When CsKLi2Cl4 (Cmmm) is calculated with HISS+SOC (remark: doubtful: the cell and its end members may not have kept one structure), the alloy formation enthalpy from the Cmmm parent compounds CsK3Cl4 and CsLi3Cl4 is 118.0 meV/atom.